Calculated properties

crystal & symmetry & system & functional & remark & substitutional energy [eV] \\
\hline
Li3RhH4 & Cmcm & Co substituting for Rh, 1 in 8 & PET-OMat-S (machine-learned potential) & - & 1.12 \\
Pd$_5$AgSe & P4/mmm, #123 & platinum atom occupying a palladium lattice site (Pt$_{Pd}$) (12-fold site), 1 in 20 & DFT (PBEsol) & - & 0.15 \\
CaMnF6 & P312 & La substituting for Ca, 1 in 6 & r2SCAN+rVV10 & - & -1.39 \\
CaZrIr4Si4 & P4/mmm & Ru substituting for Ir, 1 in 12 & rev-vdW-DF2 & doubtful: it includes the strain energy of another functional's geometry & 0.29 \\